Computed values

Compound & Case & Theory & Remark & Result \\
\hline
TiO$_2$:B,F (rutile, 1 B_Ti + 1 F_O in 8 f.u.) & most stable configuration found, cell and ions fully relaxed, P1 symmetry, ideal rutile axes (a ≤ b) & DFT (PBEsol) & the same calculation in PBEsol on the r2SCAN+rVV10 structure missed its lab check & optical dielectric constant along the a axis 6.11; relative permittivity at optical frequencies for E ∥ b 6.05; ε$_∞$ along c 7.23 \\
aqueous species CrCl(OH)(H$_2$O)$_4$⁺ & octahedral, S = 3/2 & B3LYP-D4/C-PCM with no outer waters & - & maximum harmonic vibrational wavenumber 3804 cm-1 \\
gas-phase electron-impact dissociative ionization e + BCl$_2$(NH$_2$) → BCl$_2$⁺ + NH$_2$ + 2e & - & ωB97M-V//ωB97X-D3(BJ) & not checked against measurements & 0 K thermochemical threshold energy 13.07 eV \\
a-InGaZnO$_4$ (cooling rate 270 K/ps) & O atom (bonded to 2 Ga and 1 Zn; to 1 In, 2 Ga and 1 Zn without the defect; 2.09 Å from the defect) at interstitial H (charge +1; as a hydroxyl; nearest metals Zn at 2.4 Å, Zn at 2.5 Å, Ga at 2.6 Å, In at 2.8 Å and Zn at 2.8 Å) & r2SCAN meta-GGA & not checked against measurements; a learned potential made the glass; includes a lasting rearrangement of the glass; without the cell's charged background, about 0.2 eV higher per unit of positive charge; with the core hole its sign may differ & O 1s BE shift (initial state only) vs. mean O BE of the defect-free film 0.00 eV; ΔE$_B$(O 1s, initial state) with respect to the same site in the defect-free cell -0.37 eV \\
Rh thermal ALD process [RhCl(CO)$_2$]2/NH$_3$ on Rh(111) & doses: 10 Pa for 2 s then 100 Pa for 10 s, with 5 s purges & a mean-field microkinetic model on rev-vdW-DF2 (worse than guessing on published processes) & this model missed its lab check; depends on steps whose barriers are unknown; the model has no sink for the precursor's carbon, so any that stays limits growth; no growth of Rh; that may be false, as this functional puts deposition too far uphill; not yet steady & net areal density of Rh atoms added per cycle at 100 °C 0.00 atoms/nm²; net areal density of Rh atoms added per cycle at 200 °C 0.026 atoms/nm² \\
gaseous Ti(C5Me5)Et3 & - & PBE0-D3(BJ) & - & electric dipole moment 1.97 D; energy of the highest-lying occupied molecular orbital -6.31 eV; calculated ΔE$_{HOMO}$-LUMO 5.35 eV; ZPE 1088.2 kJ mol⁻¹; S°_298 678 J/(mol K); harmonic ν̃ of the most intense IR band 3042 cm-1 \\
Zn-substituted polar orthorhombic Hf$_{0.5}$Zr$_{0.5}$O$_2$ with Zn on 3.12% of cation sites and 1.56% of the O sites vacant to compensate it & (111) film, ε$_{xx}$ = ε$_{yy}$ = -2%, single SQS cell (Zr$_{16}$Hf$_{15}$ZnO$_{63}$) & DFT-LDA & not checked against measurements & calculated energy band gap (counting any defect levels) 3.5 eV \\
gas-phase reaction TiH(NEt2)3 → Ti(NEt2)2 + HNEt2 & - & transition-state theory on r2SCAN-D4//PBE0-D3(BJ) & not checked against measurements; the saddle lies below the separated products; the program warned about an electronic state; the products need a change of spin & log10 k$_{uni}$ (s⁻¹) in the high-pressure limit at 200 °C -9.5; log10 k$_{uni}$ (s⁻¹) in the high-pressure limit at 300 °C -5.5; log10 k$_{uni}$ (s⁻¹) in the high-pressure limit at 400 °C -2.6 \\